Calculations on CdIrF₆ [R-3] with r2SCAN yield a largest atomic spin magnetic moment of 0.603 Bohr magnetons.

With HSE06, we obtain for RbOsF6 [R-3m] a largest atomic spin magnetic moment of 1.726 Bohr magnetons.